First-principles data

Task: estimate the PBEsol result for a V_{B}^{0} center (10-fold site) in Co4B3 in C2/c, No. 15 (42-atom cell, B-rich growth conditions).
Answer: energy of formation 1.85 eV

Q: What does MS1 give for a Sn_{i}^{0} center in ordered Sn0.1Si0.9 in I-4, No. 82 (30-atom cell, Sn-rich growth conditions) (remark: doubtful: it includes the strain energy of another functional's geometry)?
A: The energy of formation is 4.94 eV.

Task: estimate the PBEsol result for a Fe_{Mg}^{0} center in MgFe2 in Fd-3m, No. 227 (24-atom cell, Mg-rich growth conditions).
Answer: energy of formation -0.04 eV

Task: estimate the PBEsol result for an O_{i}^{0} center in ordered Sn0.1Ge0.3Si0.6 in Imm2, No. 44 (pure-element reservoirs, 30-atom supercell).
Answer: energy of formation -2.97 eV

Q: What does rVV10 give for a neutral Sn interstitial in ZrSn3SSe7 in P1 (24-atom cell, from the pure elements) (remark: doubtful)?
A: The energy of formation is -0.45 eV.

Task: estimate the r²SCAN+SOC result for a Pd_{Zn}^{0} center (site 1 of 5) in Ca2PdZn7 in P-4m2, No. 115 (pure-element reservoirs, 30-atom supercell) (remark: doubtful: it includes the strain energy of another functional's geometry).
Answer: energy of formation -0.73 eV

Q: What does PET-MAD-S 1.6 (machine-learned potential) give for a Li_{i}^{0} center in Rb3As2 in C2/c, No. 15 (30-atom cell, As-rich growth conditions)?
A: The energy of formation is -0.21 eV.

Task: estimate the r²SCAN+rVV10 result for an As_{In}^{0} center (site 1 of 3) in In3Al3P5As in P1, No. 1 (pure-element reservoirs, 24-atom supercell).
Answer: energy of formation 2.25 eV

Task: estimate the HSE06 result for an Au_{La}^{0} center in La2Au6Al in P-3m1, No. 164 (pure-element reservoirs, 27-atom supercell) (remark: doubtful: it includes the strain energy of another functional's geometry).
Answer: energy of formation 3.26 eV

Q: What does PBEsol give for a neutral Sb-on-Sn antisite (6-fold site) in Ni3Sn2Sb2 in P1 (35-atom cell, from the pure elements)?
A: The energy of formation is 0.25 eV.

Q: What does r²SCAN give for a V_{Y}^{0} center (next to 4 Al and 3 Au) in Y4Au3Al in Pmm2, No. 25 (pure-element reservoirs, 32-atom supercell)?
A: The energy of formation is 2.55 eV.

Q: What does r²SCAN give for a V_{Au}^{0} center (site 3 of 4) in PdAu9Ag2 in P4/mmm, No. 123 (pure-element reservoirs, 24-atom supercell)?
A: The energy of formation is 0.60 eV.

Q: What does r²SCAN give for a neutral Te vacancy in Pb2SeTe in Pmm2 (32-atom cell, from the pure elements)?
A: The energy of formation is 2.14 eV.

Q: What does HSE06 give for a V_{Si}^{0} center (site 1 of 6) in Si6C5Ge in Pm, No. 6 (pure-element reservoirs, 24-atom supercell) (remark: doubtful: it includes the strain energy of another functional's geometry)?
A: The energy of formation is 0.27 eV.

Q: What does BEEF-vdW give for a Rb_{Ag}^{0} center in Rb2AgCrCl6 in Fm-3m, No. 225 (pure-element reservoirs, 40-atom supercell) (remark: doubtful: it includes the strain energy of another functional's geometry)?
A: The energy of formation is -1.88 eV.

Q: What does SevenNet-0 (machine-learned potential) give for a V_{Ta}^{0} center in TaCo2Ni in P4/mmm, No. 123 (pure-element reservoirs, 32-atom supercell)?
A: The energy of formation is 2.85 eV.

Q: What does PBEsol give for a Co_{Ni}^{0} center (site 1 of 4) in Co3Ni4Al7 in Pm, No. 6 (pure-element reservoirs, 28-atom supercell)?
A: The energy of formation is 0.17 eV.

Q: What does PBEsol give for a neutral Al vacancy (next to 8 Al and 4 W) in W2RhAl5 in P4/mmm (32-atom cell, from the pure elements) (remark: doubtful)?
A: The energy of formation is 1.84 eV.

Q: What does LDA give for a V_{Sb}^{0} center in USbTe in P4/nmm, No. 129 (pure-element reservoirs, 24-atom supercell) (remark: doubtful: it includes the strain energy of another functional's geometry)?
A: The energy of formation is 1.48 eV.

Task: estimate the rVV10 result for a neutral S vacancy in V2S in P4/nmm (24-atom cell, V-rich).
Answer: energy of formation 0.70 eV

Q: What does LDA give for an Al_{As}^{0} center (site 5 of 6) in Al7PAs6 in R3m, No. 160 (pure-element reservoirs, 42-atom supercell) (remark: doubtful: it includes the strain energy of another functional's geometry)?
A: The energy of formation is 3.70 eV.

Task: estimate the HSE06 result for a Cu_{Zn}^{0} center (site 3 of 3) in Cu6Zn6In in C2/m, No. 12 (pure-element reservoirs, 26-atom supercell) (remark: doubtful: it includes the strain energy of another functional's geometry).
Answer: energy of formation 0.17 eV

Q: What does r²SCAN+D3(BJ)-ATM give for a H_{i}^{0} center in Cd3Zn2S2Te3 in Cm, No. 8 (pure-element reservoirs, 30-atom supercell)?
A: The energy of formation is 1.24 eV.

Q: What does r²SCAN give for an Ag_{In}^{0} center (8-fold site) in AgIn3 in Pm-3m, No. 221 (24-atom cell, In-rich growth conditions) (remark: doubtful)?
A: The energy of formation is -0.05 eV.

Task: estimate the r²SCAN+SOC result for a V_{Y}^{0} center (next to 1 Bi, 7 Mg and 6 Y) in Mg5Y6Bi in Immm, No. 71 (pure-element reservoirs, 24-atom supercell) (remark: doubtful: it includes the strain energy of another functional's geometry).
Answer: energy of formation 1.60 eV

Q: What does MS1 give for a B_{i}^{0} center in NbMo3As6 in Cm, No. 8 (pure-element reservoirs, 30-atom supercell) (remark: doubtful: it includes the strain energy of another functional's geometry)?
A: The energy of formation is 0.54 eV.

Task: estimate the PBEsol result for a V_{Al}^{0} center (site 2 of 2) in In3Al3B2N8 in Cmm2, No. 35 (pure-element reservoirs, 32-atom supercell).
Answer: energy of formation 7.59 eV

Task: estimate the PBEsol result for a V_{Se}^{0} center in AgCd2AlSe4 in I-42m, No. 121 (pure-element reservoirs, 32-atom supercell).
Answer: energy of formation 2.59 eV

Task: estimate the r²SCAN result for an Au_{Zr}^{0} center in L21 ZrAu2In (pure-element reservoirs, 32-atom supercell).
Answer: energy of formation 2.09 eV

Q: What does PBEsol give for an In_{P}^{0} center in In5P2AsSb2 in Cm, No. 8 (pure-element reservoirs, 30-atom supercell) (remark: doubtful: it includes the strain energy of another functional's geometry)?
A: The energy of formation is 1.81 eV.

Q: What does r²SCAN+D3(BJ) give for a Vac_{Ti}^{0} center in Ti2VSi6 in C222, No. 21 (pure-element reservoirs, 36-atom supercell) (remark: doubtful: it includes the strain energy of another functional's geometry)?
A: The energy of formation is 4.38 eV.

Q: What does LDA give for a V_{Sr}^{0} center in Sr2TlSbO6 in R-3, No. 148 (pure-element reservoirs, 30-atom supercell) (remark: doubtful: it includes the strain energy of another functional's geometry)?
A: The energy of formation is 9.90 eV.